Simulation summary

crystal & case & theory & remark & core-level Ti 2p3/2 binding-energy shift (relative to the substrate's own line) [eV] \\
\hline
hydroxylated anatase TiO2(001), with 4.7 terminal OH per nm² & surface Ti atom (bonded to 6 O; 1.5 Å below the adsorbate-free surface's top heavy atom) beside intact adsorbed Hf(NMe2)4, coverage 0.78 per nm² & PBEsol ΔSCF on r2SCAN+rVV10 geometries & its lab check passed, but had no case like this; the real surface's full reconstruction is left out; at best metastable, as a reacted form is lower; less sure, as electrons probably drifted into a level that the hole pulls down; less sure for a transition metal in a compound & -0.06 \\